Formula, Symmetry, Case, Functional, Remark, Result, experiment
Ge2BiAsSe2, "P2_1/m, monoclinic", 2/2 superlattice, DFT (LDA), -, D(E) averaged from about 0.4 eV below to about 0.4 eV above E_F 0.146 states/eV per atom, -
GeSnC, "I4_1md, tetragonal", -, MS-B86bl, -, D(E) averaged from about 0.4 eV below to about 0.4 eV above E_F 0.325 states/eV per atom, -
MgGeP2, R3m, -, DFT-r2SCAN, -, lattice parameter a 3.964 Å; c-axis length 19.81 Å; crystal density 2.937 g/cm³; average distance from each atom to its closest neighbor 2.336 Å; average nearest-neighbor distance around Mg (CN = 4) 2.473 Å, "MgGeP2 (sphalerite, F-43m): density = 2.92 g/cm³ (298 K, X-ray)"
Co2TeSeS2, P21, 2 + 2 superlattice, BEEF-vdW, "doubtful: the cells may be in different spin or electronic states, so their differences needn't come from the stated change", atomic volume 17.2 A^3/atom, -
AlVO4 (aluminum vanadium oxide), "Fd-3m, cubic", -, BLYP, -, hole eff. mass (directional harmonic avg.) 1.443 m_0, -
ZnSiSbAs, "Pc, monoclinic", 2/2 superlattice, DFT-r2SCAN, -, calculated band gap 0.91 eV, -
Zr4Ag intermetallic, "I4/mmm, tetragonal", -, DFT-r2SCAN, -, atomic volume 21.9 A^3/atom, -
PtMn4, I4/m, -, DFT-PBEsol, not the ground state; doubtful, D(E) averaged from about 0.4 eV below to about 0.4 eV above E_F 1.459 states/eV per atom, -
WFePt2 intermetallic, "P4/mmm, tetragonal", -, AM05, doubtful: it includes the strain energy of another functional's geometry, formation energy per atom -0.22 eV/atom, -
VFe2NiPt intermetallic, "P2/c, monoclinic", 2/2 superlattice, DFT-PBEsol, doubtful, formation energy per atom -0.18 eV/atom, -
BaSrOTe, "P4/nmm, tetragonal", 1/1 superlattice, DFT-r2SCAN, -, average electron effective mass 0.37 m_0, -
ordered Ag2In0.5Ga0.5, "Amm2, orthorhombic", 1/1 superlattice, DFT (LDA), -, calculated band gap 0.00 eV, -
LiAuS (lithium gold sulfide), "Cmcm, orthorhombic", -, DFT-r2SCAN, -, hole eff. mass (directional harmonic avg.) 0.488 m_0, -
NaLiLaBiSe4, "Pm, monoclinic", 2/2 superlattice, PET-OMat-S (machine-learned potential), -, incompressibility 32 GPa, -
ordered In2Te0.5S0.5, "Amm2, orthorhombic", -, DFT-PBEsol, -, atomic volume 27.1 A^3/atom, -
BaSrIn2Sn2H2, "Pm, monoclinic", 1/1 superlattice, DFT-HSE06, -, calculated band gap 0.73 eV, -
SrCaMg4In2O2, P4/mmm, 1 + 1 superlattice, PBEsol+D3(BJ), -, D(E) averaged from about 0.4 eV below to about 0.4 eV above E_F 0.341 states/eV per atom, -
MnFeCo intermetallic, "Cmme, orthorhombic", 2/2 superlattice, SCAN, -, net magnetic moment μ 1.97 μ_B/atom, -
LaLuO3 (lanthanum lutetium oxide), "P2/m, monoclinic", 1/1 superlattice, DFT-PBEsol, -, atomic volume 14.4 A^3/atom, -
LaGaTeSe, Pm, 2 + 2 superlattice, vdW-DF-cx, -, calculated band gap 1.44 eV, -
Ba3STe2, P-3m1, -, DFT-r2SCAN, -, formation energy per atom -2.20 eV/atom, -
Cs2Pb2AsP, "R3m, rhombohedral", 1/1 superlattice, DFT-HSE06, -, atomic volume 37.0 A^3/atom, -
gamma-TiAl, -, -, BEEF-vdW, -, atomic volume 16.2 A^3/atom, -
Pb3SnSe4 (lead tin selenide), "C2/m, monoclinic", -, DFT-HSE06, -, average nearest-neighbor distance around Se (CN = 6) 3.067 Å, -
IrAl5, P4/mmm, -, PET-MAD-S 1.6 (machine-learned potential), -, formation energy per atom -0.32 eV/atom, -
SnAt2, -, "two-dimensional (2D) nanosheet, bilayer, 180° twist, At on top of At", DFT-HSE06, -, calculated minimum direct band gap 2.232 eV, -
Rh5Sn, Cmmm, -, PET-OMat-S (machine-learned potential), -, incompressibility 214 GPa, -
NiPtAl4 intermetallic, "Pmmn, orthorhombic", 2/2 superlattice, MACE-MPA-0 (machine-learned potential), -, "shear modulus (VRH average) 41.09 GPa; aggregate Young's modulus Y (VRH) 109.5 GPa; VRH Poisson's ratio 0.333; v_L (polycrystal) 5.176 km s⁻¹; speed of sound (shear waves, polycrystal) 2.593 km s⁻¹; elastic Debye temperature θ_D 341.0 K", -
RuN2, Pnnm, -, DFT (LDA), -, atomic volume 8.6 A^3/atom, -
In4AlBP2Bi4, "C222, orthorhombic", 1/1 superlattice, PET-OMAD-S (machine-learned potential), -, formation energy per atom 0.17 eV/atom, -
Sc4CuAuZnAl, "R-3m, rhombohedral", 2/2 superlattice, DFT-PBEsol, -, atomic volume 18.2 A^3/atom, -
SrGeO3, "Pm-3m, cubic", -, SevenNet-l3i5 (machine-learned potential), -, formation energy per atom -2.19 eV/atom, -